Formula, Space group, System, Functional, Remark, Result
bare Ru(0001) surface, -, "reaction Ru(tmm)(CO)3 → C7H5O3Ru* + H* (by C-H scission; Ru(tmm)(CO)3 = tricarbonyl(trimethylenemethane)ruthenium) at a full inhibitor layer of methanethiol (bound by MeSH → CH3S* + ½ H2; 6.3 per nm²), less one molecule per cell,, 1.57 nm² cell, gas at 10 Pa", transition-state theory on r2SCAN+rVV10, "not checked against measurements; an unconfirmed saddle; the inhibitors move aside, over an unknown barrier; with estimated vibrations", "activation energy of the reaction from the adsorbed state, from the local Arrhenius slope at 250 °C 0.59 eV; log10 of the first-order pre-exponential factor for reaction of the adsorbed species in s⁻¹ at 250 °C 12.5; lg(k/s⁻¹) for the reaction starting from the adsorbed state, 250 °C 6.8; log10 of the reaction probability at 250 °C -5.8"
"aqueous conversion of [TaO(C6H4O2)(OH)2(H2O)]⁻ (distorted octahedral, singlet, ligand bound by 2 phenolic O) to [Ta(C6H4O2)(OH)4]⁻ (octahedral, singlet, ligand bound by 2 phenolic O)", -, "balanced by liquid water; ligand, in any protonation state: catecholate", ωB97M-V/SMD//B3LYP-D4 with no outer waters, not checked against measurements, ΔG° at 25 °C -3.0 kJ/mol
Mo, Im-3m, "in tension along [211], other stresses relaxed", RPBE, the same calculation in r2SCAN missed its lab check, ideal tensile strength (first maximum of the true stress) 25.5 GPa
pair of neutral Ga and Y atoms in vacuum, -, "lowest electronic state found, head-on collision, by centre-of-mass energy", scalar-relativistic MP2, not checked against measurements, r_min(E = 1000 eV) 0.611 Å; r_min(E = 3000 eV) 0.4287 Å
"GaN (wurtzite), Mg content 16.7% and Si content 16.7% of cation sites", -, "stress-free, one quasi-random Ga32Mg8Si8N48 cell, uniform polarization reversal through the layered hexagonal structure", r2SCAN+rVV10, -, mean anion travel with respect to the cation sublattice 1.250 Å; path-averaged Z* per anion -2.99 e
gas-phase reaction Mo(MeCp)(CO)(NO) + Si(OH)(NH2)3 → MoH(OSi(NH2)3)(MeCp)(CO)(NO), -, second reactant: a molecular model of a silanol on nitride; surface modeled: silicon nitride, transition-state theory with Eckart tunneling on PBE0-D3(BJ)//ωB97X-D3(BJ), "not checked against measurements; overstated, as the saddle lies below the reactants", "log10 k at 100 °C (high-pressure limit, k in cm³ molecule⁻¹ s⁻¹) -12.4; log10 k at 200 °C (high-pressure limit, k in cm³ molecule⁻¹ s⁻¹) -13.3; log10 k at 300 °C (high-pressure limit, k in cm³ molecule⁻¹ s⁻¹) -13.8; log10 k at 400 °C (high-pressure limit, k in cm³ molecule⁻¹ s⁻¹) -14.2"
H/Si(111), -, "reaction Si3H8(g) + H* → SiH3* + Si2H6(g) (exchange with a surface group; the molecule's Si atom gives one of its own H atoms to the leaving group, and takes the surface's) at a surface Si atom, 1.15 nm² cell", r2SCAN+rVV10, -, "transition-state interatomic distance of the Si–Si bond made in the reaction 2.84 Å; distance between Si and H at the transition state, the shorter of two bonds the reaction forms 1.53 Å; TS bond distance Si-H, longer of the two bonds formed in the reaction 1.85 Å; d(Si–Si) at the TS (bond cleaved) 3.25 Å; transition-state interatomic distance of the Si–H bond broken in the reaction, smaller of two values 1.55 Å; R(Si-H) in the transition-state geometry, longer of the two bonds broken 1.99 Å"
indium gallium zinc oxide, No. 10, "W_In-V_In associate, Ga and Zn ordered in rows, charge +1, spin 1/2, on the In site with 6 O at a mean 2.19 Å and the In site with 6 O at a mean 2.19 Å, about C1 symmetry, nucleus: Ga with 5 O at 1.87 to 2.16 Å, 4.78 Å from the atom with the most spin", HSE06 hybrid DFT, -, ⁶⁹Ga quadrupolar coupling constant C_Q 7.79 MHz; asymmetry parameter η 0.80; integrated spin magnetization in the atom's Voronoi volume 0.000 electrons
pristine m-ZrO2(-111) after substitution of S for 1.5 O/nm², -, 1.33 nm² cell, r2SCAN+rVV10, from a provisional projection, "mean ICOHP per S–Zr bond, added S with 3 Zr neighbours -3.44 eV; mean ICOBI per S–Zr bond, added S with 3 Zr neighbors 0.64"
anatase-type TiO2 with Ti-site co-doping by 2 Ga and 2 Sb per 8 formula units, -, "lowest arrangement found, stress-free, space group P2, the ideal anatase cell's axes a ≤ b", r2SCAN+rVV10, not checked against measurements, unit cell parameter a 3.818 Å; unit cell parameter b 3.818 Å; c lattice parameter 9.658 Å; V_cell/Z 35.19 Å3; maximum deviation of the cell angles from 90° 0.3 degrees
electron-impact dissociative attachment of YOF gas forming YO and F⁻, -, -, B2GP-PLYP-D3(BJ)//ωB97X-D3(BJ), not checked against measurements, reaction threshold energy from thermochemistry at 0 K 2.50 eV
gas-phase reaction SbCl3(thf) → SbCl3 + THF, -, thf: tetrahydrofuran, r2SCAN-D4//PBE0-D3(BJ), not checked against measurements; a ligand is only loosely held, DH_298 (bond dissociation enthalpy) 38.9 kJ/mol
the reaction COH* → CO* + H* on Al/Ni-terminated NiAl(110), -, -, harmonic transition-state theory on RPBE//rev-vdW-DF2, -, "log10 k_f(200 °C) in s⁻¹ 1.0; log10 k_f(300 °C) in s⁻¹ 3.0; log10 k_f(400 °C) in s⁻¹ 4.5; log10(k_rev/s⁻¹) at 300 °C, per site at unit coverages -8.6"
"SiOCH, modeled as methylated amorphous SiO2 with 2.8 Si-CH3 and 1.4 OH per nm²", -, "reaction CF3C2H4SH → C3H4F3S* + H* (by S-H scission, opening one of the surface's Si-O bonds), 1.45 nm² cell", r2SCAN+rVV10, one patch of a glass that a learned potential made; the slab may have a lower form, length of the new H-O bond in the product 0.97 Å; length of the new S-Si bond in the product 2.18 Å
freestanding (211)-oriented antipolar Pbca HfO2 thin film with a thickness of 4 cation layers, -, "indexed on a 10.0 × 5.2 × 5.0 Å cell, bare", r2SCAN+rVV10, the same calculation in HSE06 missed its lab check; the k-mesh can miss a band edge, ionisation energy from the bulk band edge (mean of both faces) 7.60 eV
seventh transition state in the aqueous cleavage of the Si-N bond of Si(NH2)2F-NHSiH3 (a cluster model of silicon nitride) by H2O2 (keeping its O-O bond), -, "3 further explicit waters, etchant at 1 mol/L, associative path; at this point: H transfer", ωB97M-V/SMD//B3LYP-D4, -, Wiberg bond order (WBO) of the silicon–nitrogen bond to the leaving group 0.44; IAO charge on the central Si atom 1.78 e; IAO charge q(N) of the leaving atom -0.93 e
gaseous NH2OH, -, name: hydroxylamine, binary-encounter-Bethe (BEB) theory on Hartree-Fock orbitals with an ωB97M-V threshold, not checked against measurements, electron energy at the peak of the ionisation cross section 90 eV
AlN, P63mc, "wurtzite structure, in shear on (11-22) along [-1-123], other stresses relaxed", r2SCAN meta-GGA, -, effective elastic constant of the slowest sound wave at shear strain γ = 21% 19.9 GPa
SiC, F-43m, "antiphase boundary on (110), after sliding sideways from the ideal structure, with 2×10²⁰ free holes per cm³", r2SCAN meta-GGA, not checked against measurements, fault energy per unit area 2190 mJ/m²
intralayer N interstitial in free-standing monolayer WSi2N4, -, -, r2SCAN+rVV10, -, q at E_F = E_VBM + E_g/2 -1 e
an extra Co atom in porous organosilicate glass (SiCOH) with two methyl groups to three Si, -, "charge -1, Fermi level at mid-gap, mean over cells' lowest sites", r2SCAN meta-GGA, not checked against measurements; the glass is a bond-switching model, incorporation energy with respect to bulk Co 5.13 eV; E_sol (ref. free Co atom) 0.51 eV
cobalt disilicide, No. 225, "fluorite-type structure, in shear on (111) along [-1-12], other stresses relaxed", r2SCAN meta-GGA, "past the peak, where the crystal may have given way; past the first instability in r2SCAN", elastic strain energy per atom at a shear strain of 42.9% 381.3 meV atom⁻¹
the reaction CH3F* → CH3* + F* on Ir(111), -, -, RPBE//rev-vdW-DF2, "only an estimate, as no saddle converged", transition-state energy referenced to the vapour-phase reactant 1.46 eV
Hf0.5Zr0.5O2 (polar orthorhombic Pca2₁) doped with Nd on 12.5% of the cation sublattice and charge-balanced by vacancies on 3.12% of O sites, -, "stress-free, one quasi-random Hf14Zr14Nd4O62 cell, uniform polarization reversal with oxygen crossing the cation planes, through Pbcm", DFT-LDA, the same calculation in r2SCAN+rVV10 missed its lab check; real films switch at far lower fields, "intrinsic coercive field from the maximum slope of the switching path, forward 19.8 MV/cm; intrinsic switching field from the maximum slope of the energy path, backward 30.0 MV/cm"